Crystal	Space group	Functional	Result
CsCo2InCl8	R-3	r²SCAN+U+rVV10 shifted to the HSE06 gap	index of refraction at 589 nm for light polarized perpendicular to the c-axis 1.83; refractive index n in the crystallographic c direction at λ = 589 nm 1.85
K2Li2PuO4	C2/m	r²SCAN shifted to the HSE06 gap	RI at 589 nm (9° from the c axis) 1.74; index of refraction at 589 nm approximately perpendicular to the bc-plane 1.84; n(589 nm) at 3° from the b axis 1.86
K2NbBrCl6	P1	r²SCAN+rVV10 shifted to the HSE06 gap	RI at 589 nm (14° from the c axis) 1.57; refractive index at 589 nm for light polarized at 8° to a 1.79; n(589 nm, E nearly ⊥ ac) 1.89
BaRh(SO4)2	P-1	r²SCAN shifted to the HSE06 gap	n(589 nm) at 41° from the b axis 1.71; refractive index at 589 nm for light polarized at 18° to a 1.74; RI at 589 nm (41° from the c axis) 1.77